compound	symmetry	system	method	remark	calculated E_g [eV]
CaSnTe2	P4/mmm	-1.5% biaxial strain in the (001) plane	HSE06	doubtful	0.52